Simulation summary

(21-31) trigonal Hf$_{6}$ON$_{2}$ surface in P-31m, No. 162; r²SCAN; γ$_{surf}$: 2.02 J m-2
Hf2N in P42/mnm, (111) surface; GGA-PBEsol; γ$_{surf}$: 2.31 J m-2
rhombohedral MgHf(BO$_{3}$)$_{2}$ in R-3, No. 148; r2SCAN+rVV10; rigidity modulus: 89 GPa; E: 224 GPa
orthorhombic HgGeN$_{2}$ in Pna2$_{1}$, No. 33; HSE; mean atomic volume: 13.4 Å^3/atom
monoclinic K$_{2}$Ga$_{4}$O$_{7}$ in P2$_{1}$/c, No. 14; r2SCAN+rVV10; formation energy from the elements: -2.05 eV atom⁻¹
monoclinic wolframite ScNbO$_{4}$, interstitial Br ($\mathrm{Br_{i}}$); r²SCAN (remark: with one O atom pushed out of its site); ΔV on adding one Br atom: 15.5 Å^3
orthorhombic EuI$_{3}$ in Cmcm, No. 63; r2SCAN+rVV10 (remark: the magnetic order is undecided); site magnetic moment (max.): 6.55 Bohr magnetons; μ_0M_s: 0.48 T; abs(P(E$_{F}$)): 74 %; energy change from FM to the most stable non-FM ordering: 2 meV per magnetic atom
triclinic Ag$_{4}$Zn$_{3}$Al$_{2}$ in P-1, No. 2, interstitial Ne ($\mathrm{Ne_{i}}$); r²SCAN (remark: with one Zn atom pushed out of its site, with the framework broken); E$_{bind}$ (single Ne interstitial): -3.69 eV